Ra2AuInO4 [P4/mmm, tetragonal], +1.5% (110) biaxial strain by r²SCAN+D3(BJ) => volume 19.3 Å³/atom
GeSn9 [R3m] by HSE06 => volume 33.9 Å³/atom
Ca2AsPS6 [R3, rhombohedral] by HSE06+D3(BJ) => volume 23.0 Å³/atom
ScYIr4 [F-43m, cubic] by HSE06 => volume 17.1 Å³/atom
GaAl3As4 [P-43m, cubic] by r2SCAN => volume 22.9 Å³/atom
Cd3ZnS3Te [R3m, rhombohedral] by PBEsol => volume 25.3 Å³/atom
Mg2Zn3S2Te3 [R3m] by r2SCAN => volume 26.5 Å³/atom
LaYAgMg [P4mm, tetragonal] by SCAN+rVV10 => volume 26.8 Å³/atom